DFT results

Calculations on γ-ferrous orthosilicate with PBE+U yield a calculated Eg of 2.75 eV. Calculations on Li₃Pt₂Cu₃Au₄ in #123 with r²SCAN yield a V/N of 14.1 Å3/atom. With PBE, we obtain for ThPdPtGe₂ in #129 a ΔEf of -0.89 eV/atom. With HSE06, we obtain for Hg₃F₂ in #64 a calculated smallest valence-to-conduction band separation at the same k-point of 2.52 eV. Calculations on Cs₂GeBr₆ in #225 with HSEsol yield a calculated smallest valence-to-conduction band separation at the same k-point of 1.99 eV, a ρ of 4.46 g/cm³ and a formation energy with respect to competing phases of -10 meV/atom. Calculations on K₂NiBr₆ in #225 with r2SCAN+rVV10 yield a ρ of 4.08 g/cm³, an atomization energy per atom of 2.83 eV/atom and a N(EF) of 0.093 per eV per atom. With r²SCAN, we obtain for KFeF3 in C2/m a magnetization M of 0.40 μ_B/atom. Calculations on Ba₂AuBi in #225 with HSE06 yield a calculated Eg of 0.75 eV. Calculations on Hf3Ni2Ir3B2 in Pbam with r²SCAN yield a ΔEf of -0.72 eV/atom. With r²SCAN, we obtain for Tl2HgGeTe4 in I-42m a magnetization M of 0.00 μ_B/atom. With PBE, we obtain for Cs₃Br₂Cl in #71 a V/N of 48.4 Å3/atom. With r²SCAN, we obtain for Cs₂NiSb₂ in #71 a ΔEf of -0.40 eV/atom.